{"compound": "WIrO4", "space_group": "Cmmm", "method": "PBE", "lattice constant a [Å]": 6.605, "b lattice parameter [Å]": 6.760, "lattice parameter c [Å]": 3.047, "volumetric mass density [g/cm3]": 10.74, "average nearest-neighbour interatomic distance [Å]": 1.987, "shortest interatomic contact [Å]": 1.942}
{"compound": "YGaAl2O6", "space_group": "R3", "method": "PBE", "low-frequency dielectric constant": 15.9}
{"compound": "Mo3Nb2VS12", "system": "2D slab", "method": "PBE", "average nearest-neighbour interatomic distance [Å]": 2.403, "out-of-plane distance between the outermost atoms [Å]": 3.136, "lattice constant a [Å]": 6.508, "b lattice parameter [Å]": 8.607, "mean V–neighbor distance (6 nearest neighbors) [Å]": 2.372, "mean Nb–neighbor distance (6 nearest neighbors) [Å]": 2.461}
{"compound": "Ti2GaAs3", "space_group": "P-6m2", "method": "r2SCAN+rVV10", "D(E) averaged from about 0.4 eV below to about 0.4 eV above E_F [states/eV per atom]": 0.409}
{"compound": "hexagonal La2O3", "space_group": "P-3m1", "system": "neutral Cu interstitial, 30-atom cell, La-rich", "method": "SevenNet-l3i5 (machine-learned potential)", "defect formation enthalpy ΔH_f [eV]": 3.46}
{"compound": "HfMoAs4", "space_group": "Cm", "method": "PBEsol", "lattice constant a [Å]": 9.324, "b lattice parameter [Å]": 3.354, "lattice parameter c [Å]": 7.838}
{"compound": "HfZr2TiO8", "space_group": "I-4", "system": "neutral zirconium vacancy (4-fold site), simulation box of 24 atoms", "method": "HSE03", "theoretical widest DOS gap near the Fermi level E_F [eV]": 4.769, "theoretical occupied-unoccupied gap [eV]": 4.769}
{"compound": "MgZn3O4", "space_group": "P3m1", "system": "neutral Zn vacancy (site 4 of 6), 48-atom cell, from the pure elements", "method": "r2SCAN", "remark": "doubtful: it includes the strain energy of another functional's geometry", "defect formation enthalpy ΔH_f [eV]": 6.06}
{"compound": "ZrTaSnS6", "system": "sheet", "method": "LDA", "work function φ [eV]": 5.90}
{"compound": "AlBP2", "system": "silicon substituting for aluminum in a sheet, 1/8 substitution", "method": "PBEsol", "lattice constant a [Å]": 3.473, "b lattice parameter [Å]": 6.295, "out-of-plane distance between the outermost atoms [Å]": 0.000, "mean distance between the dopant and its 3 nearest neighbours [Å]": 2.156, "relative change in area per atom [%]": -0.767}
{"compound": "InAl2As3", "space_group": "P3m1", "system": "(11-20) surface, 4.1 Å film", "method": "PBEsol", "theoretical lowest direct band-gap energy E_dir [eV]": 1.881}
{"compound": "ZrS2", "space_group": "P2_1/c", "system": "(0 0 1) surface, 15.6 Å thin film", "method": "HSE06@PBE", "electron affinity [eV]": 4.00}
{"compound": "Ru2CuAl6", "space_group": "C2/m", "method": "PET-MAD-S 1.6 (machine-learned potential)", "wavenumber of the lowest-lying optical phonon at the Brillouin zone centre (negative if imaginary) [cm⁻¹]": 87.96}
{"compound": "PbSi2N4", "space_group": "I-42d", "system": "gallium substituting for lead, 1/4 substitution", "method": "PBE", "lattice constant a [Å]": 6.827, "lattice parameter c [Å]": 7.017, "mean distance between the dopant and its 4 nearest neighbours [Å]": 1.954, "relative change in volume per atom [%]": -3.033}
{"compound": "TaMoO4", "space_group": "P2_1/c", "system": "(0 0 1) surface, 7.4 Å thin film", "method": "PBEsol", "work function φ [eV]": 5.21}
{"compound": "ordered CdS0.5Se0.5", "space_group": "P3m1", "system": "(11-20) surface, 6.3 Å thin film", "method": "PBEsol", "electron affinity [eV]": 4.07}
{"compound": "CsO3Cl", "space_group": "Pmn21", "system": "(100) surface, 9.8 Å film", "method": "r2SCAN", "remark": "doubtful: it includes the strain energy of another functional's geometry", "specific surface energy [J/m2]": 0.18}
{"compound": "NiCu", "space_group": "C2/m", "method": "PBEsol", "D(E) averaged from about 0.2 eV below to about 0.2 eV above E_F [states/eV per atom]": 1.047, "mean magnitude of the group velocity on the Fermi surface [10⁵ m/s]": 2.425, "maximum site-projected spin moment [μ_B]": 0.268}
{"compound": "Sn3S5Se", "space_group": "P3m1", "system": "Cl substituting for S (site 1 of 5), 1 in 20", "method": "PET-OMat-S+D3(BJ) (machine-learned potential)", "ΔE_sub [eV]": -0.69}
{"compound": "ordered CdS0.125Se0.875", "space_group": "Pm", "system": "arsenic substituting for selenium (site 6 of 7), with 14.3% arsenic", "method": "LDA", "lattice constant a [Å]": 10.16, "b lattice parameter [Å]": 4.139, "lattice parameter c [Å]": 10.17, "mean distance between the dopant and its 4 nearest neighbours [Å]": 2.586, "relative change in volume per atom [%]": -0.419}
{"compound": "HfZrGe2O8", "space_group": "I-4", "method": "MACE-MPA-0 (machine-learned potential)", "E_f [eV/atom]": -2.73}
{"compound": "Ti3Pb", "system": "(0001)-oriented slab, roughly 10 Å in thickness, outermost Pb sites occupied by Sn", "method": "LDA", "theoretical band-gap energy [eV]": 0.00}
{"compound": "monoclinic Bi2O3", "system": "(0 1 0) surface, 16.2 Å thin film", "method": "MACE-MPA-0 (machine-learned potential)", "specific surface energy [J/m2]": 0.31}
{"compound": "Ru3Ga", "space_group": "P6_3/mmc", "system": "(0001) surface, 6.5 Å thin film", "method": "LDA", "remark": "doubtful: it includes the strain energy of another functional's geometry", "specific surface energy [J/m2]": 2.08}